Calculated properties

formula; symmetry; theory; atomic volume [A^3/atom]
WCoCu; Imm2; PET-OMat-S (machine-learned potential); 12.7